Compound	Space group	System	Method	Remark	Result
Hf4CoP	P4/mcc	on the lattice of Nb4CoP	DFT (PBEsol)	-	mean density of states in a window of roughly ±0.4 eV centred on EF 0.818 states/eV per atom
O1 Pt3 Zr1	Pm-3m	-	DFT (PBEsol)	without LO-TO splitting	top zone-centre optical mode 435 cm^-1
Cl5 Cs1 F1 Tc1 Tl1	Imm2	-	HISS	doubtful: the run may have ended in a false, metastable or unconverged electronic or spin state	mean density of states in a window of roughly ±0.4 eV centred on EF 0.304 states/eV per atom
Co1 Cu1 La2 Mg1	P4/mmm	-	MACE-MPA-0 (machine-learned potential)	-	bulk elastic modulus 38 GPa
Au2 Hg1 S3 Se1 Si1	Cm	-	DFT (PBEsol)	without LO-TO splitting	top zone-centre optical mode 494 cm^-1
S2 Sb1	C2/m	-	HSE06+D3(BJ)	-	theoretical min. direct gap 2.094 eV
Cd2 O8 Si1 Sn2	C2/m	at 5 GPa	r2SCAN meta-GGA	doubtful	mh* (harmonic average over directions) 1.839 m_0
RuCoSi	P4/nmm	-3% biaxial strain in the (001) plane	SevenNet-l3i5 (machine-learned potential)	-	E(ε) − E(0) 13.38 meV per atom; ⟨σ∥⟩ (tension positive) -5.266 GPa
Ge2Bi2S5	-	sheet	HSE06 hybrid DFT	-	conduction band minimum below the vacuum level 5.02 eV
Mg4SSe2Te	Fmm2	-	HSE06 hybrid DFT	-	median optical excitation energy 7.036 eV
BaTl2Se2O8	R-3m	-	SevenNet-0 (machine-learned potential)	-	isotropic shear modulus μ (Hill approximation) 2.72 GPa; aggregate Young's modulus Y (VRH) 7.65 GPa; elastic stiffness coefficient c11 25.11 GPa; elastic stiffness coefficient c12 23.41 GPa; elastic stiffness coefficient c13 5.67 GPa; elastic stiffness coefficient c33 14.24 GPa
Ni6 Ti7	R-3m	+1.5% biaxial strain in the (0001) plane, other dimensions held	HSE06 hybrid DFT	-	theoretical band gap 0.00 eV
Ba2Mo2CO5	P4/mmm	-	r2SCAN meta-GGA	-	formation energy from the elements -2.13 eV atom⁻¹
Cs2 F6 Fe1 Rb1	I4/m	spins alternating (001) planes	r2SCAN meta-GGA	-	maximum site-projected spin moment 4.265 μ_B
Hf1 S3 Se1 Sn1	Cm	-0.8% uniaxial strain along [010]	v2-sregTM	-	mean density of states in a window of roughly ±0.2 eV centred on EF 0.079 states/eV per atom
Sr2RuFeO6	C2/m	+1% uniaxial strain along [100]	DFT (PBEsol)	doubtful	E(ε) − E(0) 0.760 meV per atom; uniaxial tensile stress (negative in compression) 1.886 GPa
Ag4 Sn1	C2/m	+2.4% biaxial strain in the (100) plane	GAM	-	volume per atom 20.2 A^3/atom
Co2 Mg3 Y4	P2/m	-1.5% uniaxial strain along [100]	r2SCAN meta-GGA	-	mean density of states in a window of roughly ±0.2 eV centred on EF 0.798 states/eV per atom; E(ε) − E(0) 0.586 meV per atom; uniaxial tensile stress (negative in compression) -0.522 GPa
Hf5 Pd1	Cmmm	-	WC	doubtful: it includes the strain energy of another functional's geometry	formation energy from the elements -0.16 eV atom⁻¹
beta-Ge3N4	P63/m	+2% biaxial strain in the (11-20) plane	HSE06 hybrid DFT	-	theoretical min. direct gap 3.579 eV; mh* (harmonic average over directions) 1.524 m_0; E(ε) − E(0) 10.91 meV per atom; ⟨σ∥⟩ (tension positive) 7.158 GPa
As1 Ba1 K1	F-43m	-	DFT-LDA	doubtful	one-third of the trace of the high-frequency dielectric tensor 6.454; long-wavelength index of refraction (isotropic average) 2.540
ordered MoIn0.5Ga0.5O4	Imm2	at 5 GPa	LAK	-	net magnetization 0.17 Bohr magnetons per atom
C2N2S2Se	Pnma	at 1 GPa	rVV10	-	theoretical band gap 1.75 eV
Co2BiSbO6	R-3	no spin	r2SCAN meta-GGA	-	mean density of states in a window of roughly ±0.2 eV centred on EF 0.598 states/eV per atom; total energy with respect to the ferromagnetically initialised solution 650.8 meV per Co atom